Simulation summary

Compound, Symmetry, System, Theory, Remark, Electron effective mass [m_e]
GeSi2O6, C2, -, mBJ, -, 0.64
CdHgZn3S5, R3m, +1.6% biaxial strain in the (0001) plane, DFT (PBEsol), -, 0.11
CdMg3O4, P-4m2, -, DFT (PBE), -, 0.31
β-MgCl2, P-3m1, +1.5% biaxial strain in the (0001) plane, rVV10, -, 0.36
Ge4S2SeTe, Pm, +1% (001) biaxial strain, DFT-LDA, -, 0.16
Na2HfMoO6, R3, -, DFT (PBEsol), doubtful, 0.59
4H-germanium carbide, -, +2% (0001) biaxial strain, GFN1-xTB (tight binding), -, 0.32
GeSi11, Cm, -, GFN1-xTB (tight binding), doubtful, 0.36
Sc2In2AlN5, R3m, -0.8% (0001) biaxial strain, DFT (PBEsol), -, 0.40
SZO, Cm, at the lattice parameters of CaZrO3, GLLB-SC, -, 1.46
Mg3CdZn2Te6, P3m1, -, DFT (PBEsol), -, 0.11
Cd3InAlO6, R3m, at the lattice parameters of Zn3InAlO6, DFT (PBEsol), -, 0.14
Cs3ZnCl5, I4/mcm, "+1.5% [100] uniaxial strain, lateral dimensions fixed", DFT (PBE), -, 0.42
AlB5N6, R32, -1% (0001) biaxial strain, revPBE+D3(BJ), -, 0.99
Mg4GeSiO8, P3m1, under uniaxial strain of -0.8% in the [0001] direction, DFT (PBEsol), -, 0.41
NaAg4I5, C2/m, -, GFN1-xTB (tight binding), -, 0.26
InSc3O6, R-3, -, DFT (PBEsol), -, 0.53
Cd3Be3SSe5, P3m1, -3% biaxial strain in the (0001) plane, DFT (PBE), -, 0.14
PbZnS2, R3m, -, GLLB-SC, -, 0.56
In2GaYN4, P3m1, -, DFT (PBEsol), -, 0.11
Pb3CdSe4, C2/m, +1.5% (100) biaxial strain, rSCAN, -, 0.21
Sr4Cl5F3, P-43m, on the lattice of Ca4Cl5F3, DFT (PBEsol), -, 0.60
Li3SnC2, Imm2, -, DFT (PBEsol), doubtful: the gap is so narrow that the bands may be inverted, 0.86
Cs2LiVS4, Fddd, "+2.4% [010] uniaxial strain, lateral dimensions fixed", DFT-LDA, -, 1.36
AlBN2, P-6m2, -, rev-vdW-DF2, -, 0.67
lithium calcium germanate, I-42m, -1.5% (001) biaxial strain, DFT (PBE), -, 0.48
Ba3HfTi2O9, Pmm2, -, DFT (PBEsol), -, 0.73
SnWO5, Cm, -, WC, -, 1.55
Sn8SSe5Te2, Pm, -, rev-vdW-DF2, doubtful, 0.21
Sc3TaO7, C222_1, -0.8% (010) biaxial strain, DFT (PBEsol), -, 1.59
HfSnSi2O8, I-4m2, -, DFT (PBE), -, 0.41
arsenic triiodide, R-3, under uniaxial strain of +2% in the [1-100] direction, LAK, -, 0.76